First-principles data

Co₈MnAl₃Ga₄ in Pm-3m | HSEsol | calculated band gap: 0.00 eV
CoPd₃Ni₄ (100) in I4/mmm, 9.2 Å thick film | HISS | calculated band gap: 0.00 eV
Zr₂MoSi₆ (001) in C222, 13.4 Å thick film | HISS+SOC | calculated band gap: 0.00 eV
K₂PbSeTe (010) in P2₁/m, 9.0 Å thick film | PBEsol+D3 | calculated band gap: 1.77 eV
NbRuGe (11-20) in P-6m2, 6.4 Å thick film | HSE06 | calculated band gap: 0.00 eV
Y6RhZn5 in Cmmm, (010) surface, 14.8 Å film | HISS | calculated band gap: 0.00 eV
PtAu₃ (11-20) in P-6m2, 5.6 Å thick film | HSE06 | calculated band gap: 0.00 eV
Ta₃Mo (101) in P4/nmm, 9.4 Å thick film | HSE12s | calculated band gap: 0.00 eV
ordered Hf₀.₈Zr₀.₂Co in P4/mmm | HISS | calculated band gap: 0.00 eV
lutetium niobate (001) in C2/m, 13.5 Å thick film | HSE12 | calculated band gap: 5.28 eV
Ru₅Ni₆Co in Immm | PBEsol+DMFT | calculated band gap: 0.00 eV
ordered Mg₀.₇₅Cd₁.₂₅Si in P-43m | HSE06 | calculated band gap: 0.00 eV
Ca3Sc2HfAs6 in C2/m, (010) surface, 5.9 Å film | r2SCAN | calculated band gap: 0.00 eV
Mg₂ZnN₂ (100) in C2/m, 4.6 Å thick film | HSE06 | calculated band gap: 0.44 eV
dimolybdenum carbide (001) in Pnnm, 10.5 Å thick film | HISS | calculated band gap: 0.00 eV [expt.: bulk MoC0.5 (alloy, β, hexagonal, P63/mmc): band gap 0 eV (a metal, no gap)]
TaMo₄Se₁₀ in P1, nanosheet, 1-layer-thick film | HSE06+D3(BJ) | calculated band gap: 0.00 eV